First-principles data

| Crystal | Symmetry | Method | Remark | Formation energy referenced to the R3̄ phases of SiSbTe₃ and SiSbSe₃ [meV per atom] |
|---|---|---|---|---|
| Si₂Sb₂Te₃Se₃ | P1, triclinic | HSE06+D3(BJ) | doubtful: it includes the strain energy of another functional's geometry | 4.110 |
| Si₂Sb₂TeSe₅ | P1, triclinic | optB86b-vdW | - | 3.300 |